gaseous SbH2(vinyl), name: dihydrido(vinyl)antimony by binary-encounter-Bethe (BEB) theory on G0W0 levels//ωB97X-D3(BJ) (remark: not checked against measurements) => total electron impact ionisation cross-section at 70 eV 10.9 Å², total electron impact ionisation cross-section at 100 eV 10.2 Å², total electron impact ionisation cross-section at 200 eV 7.62 Å², total electron impact ionisation cross-section at 500 eV 4.28 Å², total electron impact ionisation cross-section at 1000 eV 2.54 Å²
gaseous MoF3Cl, name: chlorotrifluoromolybdenum by binary-encounter-Bethe (BEB) theory on G0W0 levels//ωB97X-D3(BJ) (remark: not checked against measurements) => total electron impact ionisation cross-section at 70 eV 10.8 Å², total electron impact ionisation cross-section at 100 eV 11.1 Å², total electron impact ionisation cross-section at 200 eV 9.63 Å², total electron impact ionisation cross-section at 500 eV 6.09 Å², total electron impact ionisation cross-section at 1000 eV 3.81 Å²
gaseous Sb(OH), name: hydroxoantimony by binary-encounter-Bethe (BEB) theory on G0W0 levels//ωB97X-D3(BJ) (remark: not checked against measurements) => total electron impact ionisation cross-section at 70 eV 6.85 Å², total electron impact ionisation cross-section at 100 eV 6.46 Å², total electron impact ionisation cross-section at 200 eV 4.95 Å², total electron impact ionisation cross-section at 500 eV 2.84 Å², total electron impact ionisation cross-section at 1000 eV 1.70 Å²
gaseous BMe3(thf), name: trimethyl(tetrahydrofuran)boron by binary-encounter-Bethe (BEB) theory on G0W0 levels//ωB97X-D3(BJ) (remark: not checked against measurements) => total electron impact ionisation cross-section at 70 eV 24.9 Å², total electron impact ionisation cross-section at 100 eV 24.2 Å², total electron impact ionisation cross-section at 200 eV 19.1 Å², total electron impact ionisation cross-section at 500 eV 11.2 Å², total electron impact ionisation cross-section at 1000 eV 6.75 Å²
gaseous Ge(vinyl)4, name: tetravinylgermane by binary-encounter-Bethe (BEB) theory on G0W0 levels//ωB97X-D3(BJ) (remark: not checked against measurements) => total electron impact ionisation cross-section at 70 eV 24.9 Å², total electron impact ionisation cross-section at 100 eV 23.8 Å², total electron impact ionisation cross-section at 200 eV 18.4 Å², total electron impact ionisation cross-section at 500 eV 10.6 Å², total electron impact ionisation cross-section at 1000 eV 6.37 Å²
gaseous Me-amd, name: the neutral radical of the N,N'-dimethylacetamidinato ligand by binary-encounter-Bethe (BEB) theory on G0W0 levels//ωB97X-D3(BJ) (remark: not checked against measurements) => total electron impact ionisation cross-section at 70 eV 15.4 Å², total electron impact ionisation cross-section at 100 eV 15.0 Å², total electron impact ionisation cross-section at 200 eV 12.0 Å², total electron impact ionisation cross-section at 500 eV 7.08 Å², total electron impact ionisation cross-section at 1000 eV 4.30 Å²
gaseous furan by binary-encounter-Bethe (BEB) theory on G0W0 levels//ωB97X-D3(BJ) (remark: not checked against measurements) => total electron impact ionisation cross-section at 70 eV 10.6 Å², total electron impact ionisation cross-section at 100 eV 10.4 Å², total electron impact ionisation cross-section at 200 eV 8.43 Å², total electron impact ionisation cross-section at 500 eV 5.02 Å², total electron impact ionisation cross-section at 1000 eV 3.07 Å²
gaseous Si2H5(NiPr2), name: (diisopropylamino)disilane by binary-encounter-Bethe (BEB) theory on G0W0 levels//ωB97X-D3(BJ) (remark: not checked against measurements) => total electron impact ionisation cross-section at 70 eV 28.8 Å², total electron impact ionisation cross-section at 100 eV 27.6 Å², total electron impact ionisation cross-section at 200 eV 21.3 Å², total electron impact ionisation cross-section at 500 eV 12.2 Å², total electron impact ionisation cross-section at 1000 eV 7.33 Å²
gaseous SnH3I, name: trihydridoiodotin by binary-encounter-Bethe (BEB) theory on G0W0 levels//ωB97X-D3(BJ) (remark: not checked against measurements) => total electron impact ionisation cross-section at 70 eV 10.8 Å², total electron impact ionisation cross-section at 100 eV 9.80 Å², total electron impact ionisation cross-section at 200 eV 7.00 Å², total electron impact ionisation cross-section at 500 eV 3.79 Å², total electron impact ionisation cross-section at 1000 eV 2.22 Å²
gaseous CoCl, name: cobalt monochloride by binary-encounter-Bethe (BEB) theory on G0W0 levels//ωB97X-D3(BJ) (remark: not checked against measurements) => total electron impact ionisation cross-section at 70 eV 7.45 Å², total electron impact ionisation cross-section at 100 eV 7.58 Å², total electron impact ionisation cross-section at 200 eV 6.66 Å², total electron impact ionisation cross-section at 500 eV 4.36 Å², total electron impact ionisation cross-section at 1000 eV 2.78 Å²
gaseous CdI, name: cadmium monoiodide by binary-encounter-Bethe (BEB) theory on G0W0 levels//ωB97X-D3(BJ) (remark: not checked against measurements) => total electron impact ionisation cross-section at 70 eV 10.7 Å², total electron impact ionisation cross-section at 100 eV 9.94 Å², total electron impact ionisation cross-section at 200 eV 7.61 Å², total electron impact ionisation cross-section at 500 eV 4.45 Å², total electron impact ionisation cross-section at 1000 eV 2.71 Å²
gaseous AlH2(SiMe3), name: dihydrido(trimethylsilyl)aluminium by binary-encounter-Bethe (BEB) theory on G0W0 levels//ωB97X-D3(BJ) (remark: not checked against measurements) => total electron impact ionisation cross-section at 70 eV 17.7 Å², total electron impact ionisation cross-section at 100 eV 16.6 Å², total electron impact ionisation cross-section at 200 eV 12.5 Å², total electron impact ionisation cross-section at 500 eV 7.03 Å², total electron impact ionisation cross-section at 1000 eV 4.19 Å²
gaseous SiMe(NHMe), name: methyl(methylamido)silicon by binary-encounter-Bethe (BEB) theory on G0W0 levels//ωB97X-D3(BJ) (remark: not checked against measurements) => total electron impact ionisation cross-section at 70 eV 12.7 Å², total electron impact ionisation cross-section at 100 eV 12.1 Å², total electron impact ionisation cross-section at 200 eV 9.30 Å², total electron impact ionisation cross-section at 500 eV 5.33 Å², total electron impact ionisation cross-section at 1000 eV 3.19 Å²
gaseous WOS2, name: oxodisulfidotungsten by binary-encounter-Bethe (BEB) theory on G0W0 levels//ωB97X-D3(BJ) (remark: not checked against measurements) => total electron impact ionisation cross-section at 70 eV 14.4 Å², total electron impact ionisation cross-section at 100 eV 13.7 Å², total electron impact ionisation cross-section at 200 eV 10.6 Å², total electron impact ionisation cross-section at 500 eV 6.15 Å², total electron impact ionisation cross-section at 1000 eV 3.70 Å²
gaseous TaCl5(PMe3), name: pentachloro(trimethylphosphine)tantalum by binary-encounter-Bethe (BEB) theory on G0W0 levels//ωB97X-D3(BJ) (remark: not checked against measurements) => total electron impact ionisation cross-section at 70 eV 35.4 Å², total electron impact ionisation cross-section at 100 eV 33.7 Å², total electron impact ionisation cross-section at 200 eV 25.9 Å², total electron impact ionisation cross-section at 500 eV 14.8 Å², total electron impact ionisation cross-section at 1000 eV 8.88 Å²
gaseous SnCl2(NEt2), name: dichloro(diethylamido)tin by binary-encounter-Bethe (BEB) theory on G0W0 levels//ωB97X-D3(BJ) (remark: not checked against measurements) => total electron impact ionisation cross-section at 70 eV 25.4 Å², total electron impact ionisation cross-section at 100 eV 24.2 Å², total electron impact ionisation cross-section at 200 eV 18.6 Å², total electron impact ionisation cross-section at 500 eV 10.6 Å², total electron impact ionisation cross-section at 1000 eV 6.38 Å²